DFT results

compound; space group; functional; layer states at Fermi level [per eV per atom]; layer work function [eV]; layer net moment [μB per formula unit]; layer thickness between outermost nuclei [Å]; layer spacing in the crystal [Å]
cerium tritelluride; Cmcm; r2SCAN+rVV10; 0.43; 5.04; 0.86; 9.28; 13.00